Calculated properties

crystal	symmetry	system	functional	remark	result
alpha-quartz SiO2	P3221	Mg on Si's site next to interstitial Na, charge 0, spin 1/2, about C1 symmetry, nucleus: Mg with 4 O at 1.82 to 1.97 Å, part of the defect, 1.97 Å from the atom with the most spin	PBEsol on HSE06 geometries	the sign means little, as η is near 1	e²qQ/h for ²⁵Mg -18.2 MHz
B1 magnesium oxide	-	Li substituting for Mg next to Ga substituting for Mg (LiMg–GaMg), charge -1, spin 1/2, about C2v symmetry, nucleus: Mg with 6 O at 2.07 to 2.14 Å, 4.09 Å from the atom with the most spin, mean of 2 alike	r²SCAN on HSE06 geometries	this charge is never the stable one	e²qQ/h for ²⁵Mg -0.94 MHz; spin-up minus spin-down electron count in the atom's Voronoi cell 0.009 electrons
sapphire (alumina)	-	Mg substituting for Al next to C substituting for O (MgAl–CO), charge -1, spin 1, about C1 symmetry, nucleus: Mg with 5 O at 1.93 to 2.17 Å and 1 C at 2.20 Å, part of the defect, 2.2 Å from the atom with the most spin	DD-PBE0 on HSE06 geometries	-	e²qQ/h for ²⁵Mg 5.32 MHz; spin-up minus spin-down electron count in the atom's Voronoi cell 0.058 electrons
h-BN	P63/mmc	Mg on B's site, at the measured lattice, charge 0, spin 1/2, about C1 symmetry, nucleus: Mg with 4 N at 1.90 to 2.17 Å, part of the defect, 1.99 Å from the atom with the most spin	DD-PBE0 on HSE06 geometries	-	e²qQ/h for ²⁵Mg 11.3 MHz; spin-up minus spin-down electron count in the atom's Voronoi cell 0.002 electrons